Within DFT-r2SCAN, VNi2Ru2Si3 [P-4m2] is found to have a calculated band gap of 0.00 eV.
The (110) surface of Ta5Ru [P4/mmm] (4.5 Å film) was studied in HSEsol+SOC, where its calculated band gap equals 0.00 eV.
MgPb2SSe2 [Imm2] was studied in DFT-HSE06, where its calculated band gap equals 1.00 eV.
Within HSE03, the YCuPb (10-10) surface [P6_3mc] (3.9 Å film) is found to have a calculated band gap of 0.00 eV.
Sc3IrGa5 [P-62m] was studied in r2SCAN+SOC, where its calculated band gap equals 0.00 eV.
the Ti2Al3 (110) surface [P4/m] (4.4 Å film) was studied in HSEsol, where its calculated band gap equals 0.00 eV.
Within DFT-HSE06, the Tl2Pb2Se3 (110) surface [C2/m] (8.2 Å film) is found to have a calculated band gap of 1.85 eV.
Within DFT-PBEsol, LiCu2GaS4 [Fmm2] is found to have a calculated band gap of 0.00 eV.
Within DFT-PBEsol, the YFe6Si6 (10-11) surface [P6/mmm] (7.4 Å film) is found to have a calculated band gap of 0.00 eV.
Within DFT-HSE06, the Cs2MgI4 (100) surface [I4/mmm] (8.7 Å film) is found to have a calculated band gap of 3.38 eV.
Within HSE12, the (010) surface of LiC2HO2 [P-1] (4.7 Å film) is found to have a calculated band gap of 4.97 eV.
The (11-20) surface of BaLaTe2 [R-3m] (9.3 Å film) was studied in DFT-HSE06, where its calculated band gap equals 0.00 eV.